Task: estimate the r2SCAN meta-GGA result for the (10-11) surface of Ca3AuAl3Si2 (P-62m) (ending in half a plane of Al over Ca).
Answer: averaged surface energy E_surf 1.19 J m-2 and half the trace of the mean surface stress tensor (tensile positive) 0.7 N/m

Task: estimate the HSE06 hybrid DFT result for a (101)-oriented surface of K2SnBr6 (P4/mnc, tetragonal) (terminated by Br over KBr, from the bulk band edges).
Answer: E_vac − E_CBM 4.6 eV

Task: estimate the r2SCAN+rVV10 result for a (110)-oriented surface of Ag3Hg2In3Te8 (P-4, tetragonal) (terminated by AgHg2InTe4 over Ag2In2Te4, from the bulk band edges).
Answer: ionisation energy 5.2 eV

Q: What does r2SCAN meta-GGA give for a (0001)-oriented surface of NbCrSi (P-62m, hexagonal) (terminated by Nb3Si over Cr3Si2)?
A: The vacuum work function is 3.8 eV.

Task: estimate the r2SCAN meta-GGA result for the (110) surface of Ag5InF8 (C2/m) (ending in half a plane of Ag over Ag and F).
Answer: Ag surface-atom displacement along the outward normal, referenced to the slab center -0.48 Å

Task: estimate the r2SCAN meta-GGA result for the (100) surface of BaIrIn4 (Pmma) (ending in half a plane of In over In and BaIrIn).
Answer: In surface-atom displacement along the outward normal, referenced to the slab center -0.01 Å

Task: estimate the HSE06 hybrid DFT result for the (110) surface of CuInSeS (Cc) (ending in Se over In, from the bulk band edges).
Answer: E_vac − E_CBM 4.6 eV

Task: estimate the r2SCAN meta-GGA result for the aluminum–vacancy complex (Al(B)–V(B)) in h-BN (P6_3/mmc, hexagonal) (remark: Al_B–v_B(-2) has rearranged away from the named sites; v_B can rearrange into a lower defect).
Answer: binding energy Eb (isolated defects minus complex) for (Al(B)–V(B))²⁻ from Al(B)⁰ + V(B)²⁻ 2.22 eV

Task: estimate the HSE06 hybrid DFT result for the silicon–zirconium complex (Si(Al)–Zr(Al)) in sapphire (Al2O3) (remark: some electrons of Si_Al–Zr_Al(-4) may be the host's own; some electrons of Si_Al(-3) may be the host's own).
Answer: binding energy Eb (isolated defects minus complex) for Fermi energy at the conduction band edge 1.92 eV

Task: estimate the r2SCAN with HSE06 band edges result for fluorine on the sulfur site (F(S)) in wurtzite-stannite Cu2HgGeS4 (Pmn2_1, orthorhombic) (site 4b at 0.23 0.84 0.14).
Answer: E(+/-) - E_VBM 1.01 eV and E_CBM - E(+/-) 0.17 eV

Task: estimate the r2SCAN+rVV10 result for a substitutionally disordered alloy of Ca4BiPO (I4/mmm, tetragonal).
Answer: mean Ca–Bi NN distance 3.28 Å and mean Ca–P NN distance 3.14 Å

Task: estimate the r2SCAN with HSE06 band edges result for O vacancy in Y4Si2O7S3 (I41/amd) (site 32i at 0.12 0.11 0.04, in the growth that favours it most) (remark: further charges may be stable).
Answer: formation energy at the VBM for charge state +2 -1.88 eV, formation energy at the VBM for charge state +1 0.09 eV and formation energy at the VBM for charge state 0 1.16 eV

Task: estimate the r2SCAN meta-GGA result for a (20-1)-oriented surface of Sr2MgReO6 (C2/m, monoclinic) (terminated by half a layer of Mg over SrO2).
Answer: Mg surface-atom displacement along the outward normal, referenced to the slab center -0.31 Å

Q: What does r2SCAN+rVV10 give for a substitutionally disordered alloy of SnSeTe (Te content 10%) (Pnma, orthorhombic)?
A: The average volume per atom is 28 Å3/atom.

Q: What does r2SCAN meta-GGA give for MgSnP2 (I-42d)?
A: The hull distance is 0.0 meV/atom, the crystal binding energy relative to isolated atoms is 3.35 eV atom⁻¹, the crystallographic density Dx is 3.40 g/cm^3 and the DFT+SOC formation energy is -0.413 eV atom⁻¹.

Q: What does r2SCAN+rVV10 with HSE06 band edges give for the antimony vacancy (V(Sb)) in CdAlSbS (R3m, rhombohedral) (in the growth that favours it most)?
A: The formation energy at the VBM for charge state +3 is 2.93 eV, the formation energy at the VBM for charge state +1 is 2.81 eV and the formation energy at the VBM for charge state 0 is 3.84 eV.